First-principles data

Formula & Space group & Method & Remark & E_f [eV per atom] \\
\hline
trigonal ordered Ga0.625Al0.375As & P3m1, No. 156 & PBEsol+D3(BJ) & doubtful: it includes the strain energy of another functional's geometry & -0.29 \\
MoRh2Al3 & P4/mmm & HSE & - & -0.89 \\
hexagonal TaWN2 (tantalum tungsten nitride) & P-6, No. 174 & PET-OMat-S (machine-learned potential) & - & -0.77 \\
tetragonal Ti-Cu-Ag-Zn compound Ti8CuAgZn2 & I4/mmm, No. 139 & vdW-DF-cx & doubtful: it includes the strain energy of another functional's geometry & -0.12 \\
monoclinic Rb2Te5 (rubidium telluride) & C2/m, No. 12 & GGA-PBEsol & - & -0.52 \\
tetragonal Y2MoNbSi2 (yttrium molybdenum niobium silicide) & P-4m2, No. 115 & HSE & doubtful: it includes the strain energy of another functional's geometry & -0.70 \\
cubic LaSeCl & F-43m, No. 216 & SevenNet-0+D3(BJ) (machine-learned potential) & - & -2.29 \\
tetragonal LaCuTe (lanthanum copper telluride) & P4/nmm, No. 129 & PET-OMat-S (machine-learned potential) & - & -0.76 \\
rhombohedral ordered Mg0.5Cd0.5Se0.5Te0.5 & R3m, No. 160 & GGA-PBEsol & - & -0.75 \\
tetragonal ordered Sc0.25In0.5Al0.25N & I-4, No. 82 & AM05 & doubtful: it includes the strain energy of another functional's geometry & -0.83 \\
cubic Mg-La-Cu-Zn compound MgLaCuZn & F-43m, No. 216 & rev-vdW-DF2 & - & -0.27 \\
LiAgF2 & R-3m & RPA@r2SCAN & - & -2.03 \\